Computed values

Crystal; Case; Method; Remark; Result
Pr-doped polar orthorhombic ZrO₂ (Pca2₁) with Pr on 6.25% of cation sites and charge-compensating vacancies on 1.56% of O sites; fully relaxed (zero stress), one Zr₃₀Pr₂O₆₃ SQS realization, single ferroelectric domain, Voigt axes 1 ∥ long lattice vector and 3 ∥ P counted from fluorite; LDA; not checked against measurements; "elastic stiffness constant C11 371 GPa; elastic stiffness constant C22 366 GPa; elastic stiffness constant C33 354 GPa; elastic stiffness constant C23 126 GPa; elastic stiffness constant C13 125 GPa; elastic stiffness constant C12 155 GPa"
wurtzite AlN with 25% Mg and 25% Hf on the cation sublattice; stress-free, Al₂₄Mg₁₂Hf₁₂N₄₈ SQS supercell, one configuration, monodomain; LDA; not checked against measurements; "elastic stiffness constant C11 273 GPa; elastic stiffness constant C12 146 GPa; elastic stiffness constant C13 136 GPa; elastic stiffness constant C33 138 GPa; elastic stiffness constant C44 99 GPa"
Pca2₁ HfO₂; stress-free, single domain, axis 1 the long one and 3 along the polarization as counted from fluorite; LDA; not checked against measurements; "elastic stiffness constant C11 434 GPa; elastic stiffness constant C22 420 GPa; elastic stiffness constant C33 404 GPa; elastic stiffness constant C23 141 GPa; elastic stiffness constant C13 136 GPa; elastic stiffness constant C12 174 GPa"
polar Pca2₁ Hf₀.₅Zr₀.₅O₂ with cation-site Ga and anion-site F fractions of 6.25% and 3.12% respectively; fully relaxed (zero stress), one Hf₁₅Zr₁₅Ga₂O₆₂F₂ SQS realization, single ferroelectric domain, Voigt axes 1 ∥ long lattice vector and 3 ∥ P counted from fluorite; LDA; not checked against measurements; "elastic stiffness constant C11 372 GPa; elastic stiffness constant C22 390 GPa; elastic stiffness constant C33 391 GPa; elastic stiffness constant C23 134 GPa; elastic stiffness constant C13 118 GPa; elastic stiffness constant C12 146 GPa"
Y-doped polar orthorhombic ZrO₂ (Pca2₁) with Y on 6.25% of cation sites and charge-compensating vacancies on 1.56% of O sites; (111) thin film under +1% epitaxial strain, equal biaxial, one Zr₃₀Y₂O₆₃ SQS supercell, single-domain, Cartesian 1 along the longest lattice vector of the polar cell, 3 along +P with fluorite as the zero of polarization; PBEsol; not checked against measurements; "elastic stiffness constant C11 320 GPa; elastic stiffness constant C22 357 GPa; elastic stiffness constant C33 355 GPa; elastic stiffness constant C23 119 GPa; elastic stiffness constant C13 99 GPa; elastic stiffness constant C12 127 GPa"
Al-doped polar orthorhombic ZrO₂ (Pca2₁) with Al on 6.25% of cation sites and charge-compensating vacancies on 1.56% of O sites; (111) thin film under 0% epitaxial strain, equal biaxial, one Zr₃₀Al₂O₆₃ SQS supercell, single-domain, Cartesian 1 along the longest lattice vector of the polar cell, 3 along +P with fluorite as the zero of polarization; r²SCAN; not checked against measurements; "elastic stiffness constant C11 296 GPa; elastic stiffness constant C22 379 GPa; elastic stiffness constant C33 389 GPa; elastic stiffness constant C23 132 GPa; elastic stiffness constant C13 94 GPa; elastic stiffness constant C12 118 GPa"
polar orthorhombic (Pca21) Hf0.5Zr0.5O2 with La on 3.12% of the cation sites and F on 1.56% of the anion sites; stress-free, one quasi-random Zr16Hf15LaO63F cell, single domain, axis 1 the long one and 3 along the polarization as counted from fluorite; r²SCAN+rVV10; not checked against measurements; "elastic stiffness constant C11 374 GPa; elastic stiffness constant C22 393 GPa; elastic stiffness constant C33 376 GPa; elastic stiffness constant C23 131 GPa; elastic stiffness constant C13 111 GPa; elastic stiffness constant C12 149 GPa"
wurtzite AlN with 8.33% In and 8.33% La on the cation sublattice; stress-free, Al₄₀In₄La₄N₄₈ SQS supercell, one configuration, monodomain; PBEsol; not checked against measurements; "elastic stiffness constant C11 301 GPa; elastic stiffness constant C12 130 GPa; elastic stiffness constant C13 105 GPa; elastic stiffness constant C33 300 GPa; elastic stiffness constant C44 81 GPa"